CdGe₂N₄Zn in No. 7; HSE06+D3; total magnetic moment per atom: 0.00 μB per atom